DFT results

Compound  Space group  System  Theory  Work function [eV]
CeV2O5  Pbam, No. 55  (201) face  r2SCAN  3.51
TlHfTe2  P-3m1, No. 164  (0001) face  r2SCAN  2.77